formula; case; functional; remark; result
elementary step Pt(CH3)(CO)2* + * → Pt(CH3)(CO)* + CO* on Pt(111); -; harmonic transition-state theory on RPBE//rev-vdW-DF2; a ligand is bound by another atom than usual; "log₁₀ of the forward rate constant k_f (s⁻¹) at 200 °C 12.8; log₁₀ of the forward rate constant k_f (s⁻¹) at 300 °C 12.9; log₁₀ of the forward rate constant k_f (s⁻¹) at 400 °C 13.0"
elementary step SiH2I2* → SiHI2* + H* on NiSi(111) (Ni/Si termination, CO precoverage 8.6 nm⁻²); supercell area of 1.16 nm²; harmonic transition-state theory on r²SCAN+rVV10//rev-vdW-DF2; "the same calculation in rev-vdW-DF2 missed its lab check on clean surfaces' barriers; the surface itself rearranges; it may split as it lands; the layer rearranges into a higher form than its reference, and a lower one may exist; the barrier may be too low, as DFT didn't follow the whole path"; "log₁₀ of the forward rate constant k_f (s⁻¹) at 200 °C -8.3; log₁₀ of the forward rate constant k_f (s⁻¹) at 300 °C -4.7; log₁₀ of the forward rate constant k_f (s⁻¹) at 400 °C -2.1"
reaction Cu(hfac)(vtms)* → Cu(hfac)* + vtms* on Cu(111); hfac: hexafluoroacetylacetonate, vtms: vinyltrimethylsilane, SiC5H12; harmonic transition-state theory on RPBE//rev-vdW-DF2; "only an estimate, as no saddle converged; the reactant is unbound in this method, so this means little"; "log₁₀ of the forward rate constant k_f (s⁻¹) at 200 °C -1.8; log₁₀ of the forward rate constant k_f (s⁻¹) at 300 °C 0.7; log₁₀ of the forward rate constant k_f (s⁻¹) at 400 °C 2.5"
reaction Rh(EtCp)(CO)2* → Rh(EtCp)(CO)* + CO* on Rh(111) precovered with 1.3 (EtCp) per nm²; supercell area of 1.57 nm²; harmonic transition-state theory on RPBE//rev-vdW-DF2; may be too fast, as any rise to the separated fragments isn't counted; "log₁₀ of the forward rate constant k_f (s⁻¹) at 200 °C 10.5; log₁₀ of the forward rate constant k_f (s⁻¹) at 300 °C 10.8; log₁₀ of the forward rate constant k_f (s⁻¹) at 400 °C 11.0; common logarithm of the reaction probability per surface collision from the gas phase at 300 °C, layer blocking not included -0.1"
NH3* + Cl* → NH2* + HCl* step on Al-terminated ZrAl3(110) with the D0₂₃ structure; -; harmonic transition-state theory on r²SCAN+rVV10//rev-vdW-DF2; the same calculation in rev-vdW-DF2 missed its lab check on barriers; "log10 k_fwd (s⁻¹ per site, unit coverages) at 200 °C -4.2; log10 k_fwd (s⁻¹ per site, unit coverages) at 300 °C -1.3; log10 k_fwd (s⁻¹ per site, unit coverages) at 400 °C 0.7; log10 of the reverse rate constant in s⁻¹ at 300 °C, per site at unit coverages 6.5"
the reaction SiHCl3* → SiHCl2* + Cl* on Si-terminated PtSi(011) (axes b < a < c) precovered with 3.8 PF3 per nm²; 1.58 nm² cell; harmonic transition-state theory on RPBE//rev-vdW-DF2; "the layer has a lower arrangement that the search missed; the barrier may be too high, as the path starts above the reactants' lowest state; the layer rearranges into a higher form than its reference, and a lower one may exist; the saddle is mainly another motion than the bond's breaking; may be too fast, as any rise to the separated fragments isn't counted; the reactant is unbound in this method, so this means little"; "log₁₀ of the forward rate constant k_f (s⁻¹) at 200 °C 0.3; log₁₀ of the forward rate constant k_f (s⁻¹) at 300 °C 2.3; log₁₀ of the forward rate constant k_f (s⁻¹) at 400 °C 3.8"
the reaction CH3CH2I* → C2H5* + I* on Mo(110) precovered with 10.7 CO per nm²; 1.12 nm² cell; harmonic transition-state theory on rev-vdW-DF2; this method missed its lab check on clean surfaces' barriers; "log₁₀ of the forward rate constant k_f (s⁻¹) at 200 °C 3.0; log₁₀ of the forward rate constant k_f (s⁻¹) at 300 °C 4.7; log₁₀ of the forward rate constant k_f (s⁻¹) at 400 °C 6.0; log10 of the reverse rate constant in s⁻¹ at 300 °C, per site at unit coverages -2.9; common logarithm of the reaction probability per surface collision from the gas phase at 300 °C, layer blocking not included -8.9"
the reaction Si3H8* → SiH3SiH2SiH2* + H* on Si-terminated NiSi2(111) precovered with 1.7 PF3 per nm²; 1.15 nm² cell; harmonic transition-state theory on rev-vdW-DF2; "this method missed its lab check on clean surfaces' barriers; only an estimate, as no saddle converged"; "log₁₀ of the forward rate constant k_f (s⁻¹) at 200 °C 5.1; log₁₀ of the forward rate constant k_f (s⁻¹) at 300 °C 6.3; log₁₀ of the forward rate constant k_f (s⁻¹) at 400 °C 7.2; common logarithm of the reaction probability per surface collision from the gas phase at 300 °C, layer blocking not included -5.1"
the reaction CH3N(CH2)CH2* → CH3N(CH)CH2* + H* on Al-terminated NiAl(100); -; harmonic transition-state theory on rev-vdW-DF2; this method missed its lab check on barriers; "log₁₀ of the forward rate constant k_f (s⁻¹) at 200 °C 2.7; log₁₀ of the forward rate constant k_f (s⁻¹) at 300 °C 4.7; log₁₀ of the forward rate constant k_f (s⁻¹) at 400 °C 6.1; log10 of the reverse rate constant in s⁻¹ at 300 °C, per site at unit coverages 3.1"
*Ru(CH2CHCHCH2)(CO)3 + *O → *Ru(CH2CHCHCH2)(CO)2 + *CO2 on Ru(0001); -; harmonic transition-state theory on r²SCAN+rVV10//rev-vdW-DF2; "the same calculation in rev-vdW-DF2 missed its lab check on barriers; a ligand is bound by another atom than usual; the saddle is only one stage's, and another may be higher; DFT didn't follow the whole path"; "log10 k_fwd (s⁻¹ per site, unit coverages) at 200 °C -12.6; log10 k_fwd (s⁻¹ per site, unit coverages) at 300 °C -8.0; log10 k_fwd (s⁻¹ per site, unit coverages) at 400 °C -4.8"
breakup of surface-bound SiClI into an adsorbed SiI fragment and one chlorine adatom on the scandium/silicon-terminated (010) face of ScSi (c the shortest axis, b the longest); -; harmonic transition-state theory on RPBE//rev-vdW-DF2; the saddle is mainly another motion than the bond's breaking; "log₁₀ of the forward rate constant k_f (s⁻¹) at 200 °C 11.8; log₁₀ of the forward rate constant k_f (s⁻¹) at 300 °C 11.9; log₁₀ of the forward rate constant k_f (s⁻¹) at 400 °C 11.9; log10 of the reverse rate constant in s⁻¹ at 300 °C, per site at unit coverages -1.1"
scission of surface-bound Hf(NH)Cl2 into surface-bound HfCl2 and NH on the Hf/N termination of HfN(100); -; harmonic transition-state theory on rev-vdW-DF2; this method missed its lab check on barriers; "log₁₀ of the forward rate constant k_f (s⁻¹) at 200 °C -8.0; log₁₀ of the forward rate constant k_f (s⁻¹) at 300 °C -4.3; log₁₀ of the forward rate constant k_f (s⁻¹) at 400 °C -1.7; log10 of the reverse rate constant in s⁻¹ at 300 °C, per site at unit coverages 7.7"